Sc2Ir5NiB2 (P4/mbm): calculated and measured properties

Lattice constant a. Measurements give 9.221 Å (298 K). Calculations give 9.378 Å with DFT (PBE).

Lattice constant c. In the lab it is 3.095 Å (298 K). Calculations give 3.026 Å with DFT (PBE).